Calculated properties

Formula	System	Theory	Remark	Result
a-In–Ga–Zn–O with cation ratio In:Ga:Zn = 5:1:3	Zn atom (bonded to 4 O; 2.96 Å from the defect) at interstitial H (charge +1; as a hydroxyl; nearest metals Zn at 2.4 Å, In at 2.7 Å, Ga at 2.8 Å, In at 2.8 Å and Zn at 3.0 Å)	HSE06 on r2SCAN geometries	such values missed their lab check; a learned potential made the glass	C_Q(⁶⁷Zn) 17.6 MHz
low-density a-InGaZnO₄ model with ρ = 4.75 g·cm⁻³	Zn atom (bonded to 4 O at 1.82 to 2.17 Å), quenched, defect-free, sample ID 8	r2SCAN meta-GGA	such values missed their lab check; a learned potential made the glass	C_Q(⁶⁷Zn) -35.3 MHz; quadrupolar asymmetry parameter η_Q 0.75
amorphous indium zinc oxide with an atomic In:Zn ratio of 1:3	Zn atom (bonded to 4 O; 2.66 Å from the defect) at an O vacancy (charge 0; the missing O was bonded to 2 In and 1 Zn; nearest metals Zn at 1.6 Å, In at 1.9 Å, In at 2.3 Å, Zn at 2.7 Å and Zn at 3.1 Å)	LAK on r2SCAN geometries	such values missed their lab check; a learned potential made the glass; it may ionize in a larger cell	C_Q(⁶⁷Zn) 19.2 MHz
amorphous gallium zinc oxide with an atomic Ga:Zn ratio of 1:5	Zn atom (with a share of the trapped electrons; neighbours O at 1.95 and 2.11 Å; H at 2.01 Å; nearest metal Ga at 2.39 Å; 1.44 Å from the defect) at an O vacancy holding one H (charge -1; as H on metal; the missing O was bonded to 1 Ga and 3 Zn; nearest metals Zn at 1.4 Å, Zn at 1.9 Å, Zn at 2.0 Å, Ga at 2.3 Å and Zn at 3.3 Å)	LAK on r2SCAN geometries	such values missed their lab check; a learned potential made the glass; it may ionize in a larger cell; metals trap two of the electrons, and in HSE06 such forms are almost never as stable as charge +1	C_Q(⁶⁷Zn) -38.3 MHz; quadrupolar asymmetry parameter η_Q 0.27
amorphous In-Zn oxide (In:Zn = 2:1)	Zn atom (bonded to 4 O at 1.94 to 2.00 Å), defect-free, quenched sample 1	r2SCAN meta-GGA	such values missed their lab check; a learned potential made the glass; the sign means little, as η is near 1	C_Q(⁶⁷Zn) -19.5 MHz; quadrupolar asymmetry parameter η_Q 0.96
a-In–Ga–Zn–O with cation ratio In:Ga:Zn = 1:2:1	Zn atom (bonded to 4 O; 3.78 Å from the defect) at an O vacancy (charge 0; the missing O was bonded to 1 In, 2 Ga and 1 Zn; nearest metals Ga at 1.6 Å, In at 1.7 Å, Ga at 2.1 Å, Zn at 2.5 Å and Zn at 3.6 Å)	r2SCAN meta-GGA	such values missed their lab check; a learned potential made the glass	C_Q(⁶⁷Zn) -22.7 MHz; quadrupolar asymmetry parameter η_Q 0.49
a-In–Ga–Zn–O with cation ratio In:Ga:Zn = 3:1:2	Zn atom (bonded to 4 O at 1.91 to 2.05 Å), quenched, defect-free, sample ID 4	r2SCAN with semicore states	such values missed their lab check; a learned potential made the glass	C_Q(⁶⁷Zn) -18.5 MHz
amorphous In-Ga-Zn oxide (In:Ga:Zn = 4:2:3)	Zn atom (bonded to 3 O; to 4 O without the defect; 2.50 Å from the defect) at interstitial H (charge -1; as a hydroxyl; nearest metals Ga at 2.3 Å, Zn at 2.5 Å, Zn at 2.5 Å, Zn at 2.5 Å and Ga at 2.6 Å)	HSE06 on r2SCAN geometries	such values missed their lab check; a learned potential made the glass; it may ionize in a larger cell; metals trap two of the electrons, and in HSE06 such forms are almost never as stable as charge +1; the sign means little, as η is near 1	C_Q(⁶⁷Zn) -13.2 MHz
amorphous indium zinc oxide with an atomic In:Zn ratio of 1:1	Zn atom (bonded to 5 O; 3.64 Å from the defect) at an O vacancy (charge 0; the missing O was bonded to 3 In and 1 Zn; nearest metals In at 2.0 Å, In at 2.4 Å, Zn at 2.6 Å, In at 2.8 Å and Zn at 3.4 Å)	HSE06 on r2SCAN geometries	such values missed their lab check; a learned potential made the glass	C_Q(⁶⁷Zn) 8.6 MHz
a-In–Ga–Zn–O with cation ratio In:Ga:Zn = 1:3:2	Zn atom (bonded to 4 O; 3.87 Å from the defect) at an O vacancy (charge +2; the missing O was bonded to 1 Ga and 2 Zn; nearest metals Zn at 2.4 Å, Zn at 2.6 Å, Ga at 2.8 Å, Ga at 3.4 Å and Ga at 3.4 Å)	HSE06 on r2SCAN geometries	such values missed their lab check; a learned potential made the glass	C_Q(⁶⁷Zn) 15.1 MHz
amorphous indium zinc oxide with an atomic In:Zn ratio of 1:2	Zn atom (bonded to 4 O; 3.79 Å from the defect) at an O vacancy (charge +2; the missing O was bonded to 4 In; nearest metals In at 2.4 Å, In at 2.4 Å, In at 2.5 Å, In at 2.7 Å and Zn at 3.0 Å)	LAK on r2SCAN geometries	such values missed their lab check; a learned potential made the glass; the structure isn't a minimum in HSE06	C_Q(⁶⁷Zn) -17.9 MHz
a-In–Ga–Zn–O with cation ratio In:Ga:Zn = 2:1:3	Zn atom (bonded to 4 O; 2.10 Å from the defect) at an O vacancy (charge +2; the missing O was bonded to 1 In, 1 Ga and 2 Zn; nearest metals Zn at 2.1 Å, Zn at 2.1 Å, In at 2.4 Å, Ga at 2.6 Å and In at 3.0 Å)	HSE06 on r2SCAN geometries	such values missed their lab check; a learned potential made the glass	C_Q(⁶⁷Zn) 21.6 MHz
amorphous In-Ga-Zn oxide (In:Ga:Zn = 5:1:6)	Zn atom (bonded to 4 O; 3.69 Å from the defect) at an O vacancy holding one H (charge -1; as H on metal; the missing O was bonded to 1 In, 1 Ga and 1 Zn; nearest metals Ga at 1.8 Å, Zn at 2.1 Å, In at 2.7 Å, In at 3.0 Å and Zn at 3.0 Å)	r2SCAN meta-GGA	such values missed their lab check; a learned potential made the glass; it may ionize in a larger cell; metals trap two of the electrons, and in HSE06 such forms are almost never as stable as charge +1; includes a lasting rearrangement of the glass	C_Q(⁶⁷Zn) 37.5 MHz; quadrupolar asymmetry parameter η_Q 0.47
amorphous In-Ga-Zn oxide (In:Ga:Zn = 1:1:2)	Zn atom (bonded to 4 O; 3.92 Å from the defect) at interstitial H (charge -1; as a hydroxyl; nearest metals Zn at 2.3 Å, Zn at 2.4 Å, In at 2.5 Å, Zn at 2.8 Å and Zn at 3.1 Å)	r2SCAN meta-GGA	such values missed their lab check; a learned potential made the glass; metals trap two of the electrons, and in HSE06 such forms are almost never as stable as charge +1; the sign means little, as η is near 1	C_Q(⁶⁷Zn) -16.9 MHz; quadrupolar asymmetry parameter η_Q 0.90
a-In–Ga–Zn–O with cation ratio In:Ga:Zn = 1:3:6	Zn atom (bonded to 4 O at 1.92 to 1.99 Å), quenched, defect-free, sample ID 1	r2SCAN with semicore states	such values missed their lab check; a learned potential made the glass	C_Q(⁶⁷Zn) 26.5 MHz
amorphous In-Ga-Zn oxide (In:Ga:Zn = 1:1:4)	Zn atom (neighbours O at 1.93, 1.97 and 2.00 Å; H at 1.65 Å; nearest metal Zn at 2.94 Å; 1.65 Å from the defect) at an O vacancy holding one H (charge -1; as H on metal; the missing O was bonded to 4 Zn; nearest metals Zn at 1.9 Å, Zn at 2.1 Å, Zn at 2.1 Å, Zn at 2.8 Å and Zn at 3.0 Å)	r2SCAN meta-GGA	such values missed their lab check; a learned potential made the glass; it may ionize in a larger cell; metals trap two of the electrons, and in HSE06 such forms are almost never as stable as charge +1	C_Q(⁶⁷Zn) -10.2 MHz; quadrupolar asymmetry parameter η_Q 0.54